GGA-PBEsol gives RbK2Nb3O9 (space group P3m1) a conduction-band effective mass of 0.73 m_0.
r²SCAN gives monoclinic MgMnBi2S4Cl2 (space group C2/m, No. 12) (remark: not the ground state) a conduction-band effective mass of 0.50 m_0.
MGGAC predicts that Cs2AlF5 (space group P4/mmm) has a conduction-band effective mass of 0.69 m_0.
LDA gives orthorhombic Mg2HgSe2Te (space group Cmc21, No. 36) (remark: doubtful) a conduction-band effective mass of 0.13 m_0.
r²SCAN+SOC predicts that tetragonal RbAgI2 (space group I-4m2, No. 119) has a conduction-band effective mass of 0.27 m_0.
GGA-PBEsol gives orthorhombic ScAlTa2O8 (space group Cmmm, No. 65) (remark: doubtful) a conduction-band effective mass of 1.00 m_0.
r²SCAN predicts that Lu2O2Se (space group P63/mmc) has a conduction-band effective mass of 0.42 m_0.
r²SCAN+rVV10 predicts that NiSe4S2F2 (space group Cm) has a conduction-band effective mass of 1.18 m_0.
r²SCAN gives tetragonal Ca3ZnTa4N4O8 (space group P-42m, No. 111) (remark: doubtful) a conduction-band effective mass of 0.38 m_0.
GGA-PBEsol predicts that Cu4Si2SeS5 (space group Cm) has a conduction-band effective mass of 0.48 m_0.
GGA-PBEsol gives Cs2TeO2F4 (space group C2/m) a conduction-band effective mass of 0.86 m_0.
LDA gives cubic NaLi3Ti4Ir4Sn4 (space group P-43m, No. 215) a conduction-band effective mass of 0.79 m_0.